DFT results

According to HSEsol, Sc2ZrTiCu8 in I4/mmm has a computed Eg of 0.0 eV.
At the DFT-LDA level, cubic methane in I-43m, No. 217 (at 0.5 GPa) shows a computed Eg of 7.5 eV.